DFT results

According to r2SCAN+rVV10//rev-vdW-DF2, Rh(hfac)(CO)2* → Rh(CF3C(O)CC(CF3)O)(CO)2* + H* on Rh(111) with 23.5 B atoms nm⁻² preadsorbed (1.57 nm² cell, hfac: hexafluoroacetylacetonate) (remark: the same calculation in rev-vdW-DF2 missed its lab check on clean surfaces' barriers; the layer has a lower arrangement that the search missed; the barrier may be too high, as the path starts above the reactants' lowest state; the surface itself rearranges; the layer rearranges into a higher form than its reference, and a lower one may exist; the search may have missed a lower arrangement of the layer; only an estimate, as no saddle converged; the slab's lower magnetic state isn't used) has an Ea,app (from the gas-phase reactant) of -1.69 eV and a TS energy shift, covered minus clean surface, gas-referenced of 1.08 eV.
At the r2SCAN+rVV10//rev-vdW-DF2 level, the reaction CH3CH2I* → C2H5* + I* on Mo(110) precovered with 1.8 CH2CHCHCH2 per nm² (1.12 nm² cell) (remark: the same calculation in rev-vdW-DF2 missed its lab check on clean surfaces' barriers; the layer has a lower arrangement that the search missed; any barrier to entering the layer is left out; the saddle is mainly another motion than the bond's breaking; further bonds break past the saddle) shows an Ea,app (from the gas-phase reactant) of -1.19 eV.
At the optB88-vdW//rev-vdW-DF2 level, the reaction Co(tmeda)Cl2* → CoCl2* + tmeda* on Co/Si-terminated CoSi(100) precovered with 20.5 Co per nm² (1.56 nm² cell, tmeda: tetramethylethylenediamine) (remark: the same calculation in rev-vdW-DF2 missed its lab check on clean surfaces' barriers; only an estimate, as no saddle converged) shows an Ea,app (from the gas-phase reactant) of -3.01 eV.
According to optB88-vdW//rev-vdW-DF2, SiI3CH3* → CH3* + SiI3* on the Si/Ti-terminated C54-TiSi2(131) surface, indexed with a < b < c (remark: the same calculation in rev-vdW-DF2 missed its lab check; it probably has a faster way to split; only an estimate, as no saddle converged) has an Ea,app (from the gas-phase reactant) of -2.06 eV.